Computed values

| formula | system | functional | remark | energy of the transition state relative to the neutral passivated site alone and an electron at the conduction edge of Si [eV] |
|---|---|---|---|---|
| Si4O5N2 layer on Si(001) | Si dangling bond (backed by three Si, a centre of the Pb family) near the interface, 0.9 Å into the Si from interface 1, total charge -1, reaction: Si-H → bare Si + H in a nearby bond | DFT-r2SCAN | one path at one site in one model; an end point may not be fully relaxed; more than one step, with one saddle converged; the same calculation in HSE06 missed its lab check | 2.74 |